DFT results

- bare W(110) versus amorphous Si3N4 with 4.3 NH2 and 4.3 NH per nm², initial uptake of MoF6 after the inhibitor aniline (100 Pa; a layer with a one-molecule gap in each cell wherever it stays), precursor at 10 Pa: transition-state theory on r2SCAN+rVV10 (no better than guessing on published processes) (remark: this method missed its lab check on sticking probabilities; first steps on ideal surfaces, not a film's selectivity; one patch of a glass that a learned potential made; the slab has a lower form; this approach missed its lab check on selectivity; uptake on W(110) is rough) base-10 logarithm of the uptake rate on W(110) relative to Si3N4 at 250 °C 0.2, base-10 logarithm of the uptake rate on W(110) relative to Si3N4 at 400 °C 1.0, base-10 logarithm of the uptake rate on W(110) relative to Si3N4 at 550 °C 1.7